Calculated properties

compound; space group; system; functional; remark; E_surf [J/m^2]; measured
PtZnAl4; I422; (100) surface, 6.1 Å film; PET-OMat-S (machine-learned potential); -; 0.9; -
(100) tetragonal InGa2Sb3 surface; I-4m2; film thickness 8.8 Å; PET-MAD-S 1.6 (machine-learned potential); -; 0.5; -
(0001) hexagonal gadolinium oxide surface; -; film thickness 5.8 Å; DFT (PBE); doubtful: it includes the strain energy of another functional's geometry; 0.6; -
(100) tetragonal CsKH2F4 surface; I422; film thickness 14.8 Å; PET-MAD-S 1.6 (machine-learned potential); doubtful: the cells may differ in a second way, such as a distortion that only some of them made, so their differences needn't come from the stated change; 0.1; -
(110) tetragonal YScN2 surface; P4/mmm; film thickness 7.0 Å; DFT (r2SCAN); doubtful: it includes the strain energy of another functional's geometry; 1.1; -
ScGaN2; P3m1; (11-20) surface, 5.1 Å film; DFT (PBE); -; 1.4; -
(101) tetragonal nickel oxide surface; P4_2/mmc; film thickness 9.7 Å; PET-OMAD-S (machine-learned potential); -; 1.2; -
(110) cubic Li2PdAl surface; F-43m; film thickness 6.5 Å; PET-OMat-S (machine-learned potential); -; 0.9; -
(110) tetragonal MnPdNiAl surface; P4mm; film thickness 6.3 Å; DFT (PBE); -; 1.4; -
(0001) hexagonal Ag3Cd surface; P6_3/mmc; film thickness 7.2 Å; DFT (r2SCAN); doubtful: it includes the strain energy of another functional's geometry; 0.8; -
Ga; Cmce; (001) surface, 4.6 Å film; CHGNet 0.3.0 (machine-learned potential); -; 0.4; Ga (Cmce): mean surface energy = 0.77 J/m² (293 K)
(110) cubic iron monoaluminide surface; Pm-3m; film thickness 8.1 Å; DFT (PBE); -; 1.9; -